Simulation summary

Compound; Space group; Case; Theory; Remark; CBM effective mass [m0]; experiment
Al5In2PAs6; Cm; applied [100]–[010] shear of +5.4%; DFT-PBE; -; 0.08; -
Ti2ZrHfO8; Pmm2; applied [001]–[010] shear of +3%; DFT-PBEsol; -; 0.73; -
TiZr3O8; P-4m2; -; DFT-PBEsol; -; 1.20; -
Sn3HfO8; Cmmm; -; DFT-PBEsol; -; 0.19; -
Ga4Al2P3Sb3; P-4m2; -; DFT (LDA); -; 0.07; -
Zn5S4Se; I-4m2; ε_biax = +1.2% in the (001) plane; DFT-PBEsol; -; 0.15; -
GaInS2; P6_3mc; ε_biax = +3% in the (0001) plane; DFT (LDA); -; 0.11; -
TiHfPb2O6; I4/m; -; DFT-PBE; doubtful; 0.90; -
wurtzite AlSb; -; -; PBE+D3; -; 0.15; AlSb (zincblende, F-43m): electron mass 0.4 m_e
InBiS3; R3c; -; DFT (r2SCAN); -; 3.13; -
Ga2In2SeTe3; Fmm2; under biaxial strain of +3% in the (100) plane, other dimensions fixed; DFT (r2SCAN); -; 0.22; -
SnTiSr2O6; I4/m; ε_biax = +2.4% in the (001) plane; optB88-vdW; -; 0.50; -
AlScCu2O4; P-6m2; -; DFT-PBEsol; -; 0.65; -
Cd10SSe8Te; Cm; -; PBEsol+D3(BJ); -; 0.05; -
Sr3AsSb; Pm-3m; -; revTPSS; -; 0.05; -
tetragonal ZrSrO3; I4/mcm; -; DFT (LDA); -; 0.68; -
TiSnPt2S8; C2/m; +2.4% biaxial strain in the (001) plane; GFN1-xTB (tight binding); doubtful: it relaxed to a cell whose proportions differ from the given one's by over 8%; 1.06; -
AlB3N4; Imm2; at 6 GPa; GFN1-xTB (tight binding); -; 1.02; -
Mo2W2S7Se; P3m1; ε_biax = -1% in the (0001) plane; PBE+D3(BJ); -; 0.53; -
Ge4STeSe2; Pm; ε_biax = -1% in the (001) plane; DFT-PBEsol; -; 0.25; -
HfCl4; P2/c; -; PBE+D3(BJ); -; 2.63; -
LiNaS2; P3m1; under biaxial strain of +1.5% in the (0001) plane, other dimensions fixed; DFT-PBE; -; 0.51; -
Au3KO2; P-3m1; -; DFT-PBE; -; 1.20; -
Sn2CaBaO6; P4/mmm; -; WC; -; 0.14; -